Computed values

1. orthorhombic Ti7As2S2 [No. 44], neutral V_{Ti} center (3-fold site), 33-atom host supercell: DFT-HSE06 density of states within about 0.4 eV of the Fermi level 0.510 states/eV per atom
2. tetragonal Ti8Sn [No. 139], neutral Sn_{Ti} center (next to 1 Sn and 11 Ti), 27-atom host supercell: AM05 density of states within about 0.4 eV of the Fermi level 1.301 states/eV per atom
3. tetragonal NbNiAl2 [No. 119], Cd_{Al} center (site 2 of 2), Cd doping level: 25%: DFT (LDA) density of states within about 0.4 eV of the Fermi level 0.746 states/eV per atom
4. tetragonal Y4AsSe3 [No. 139]: DFT-HSE06 density of states within about 0.4 eV of the Fermi level 0.345 states/eV per atom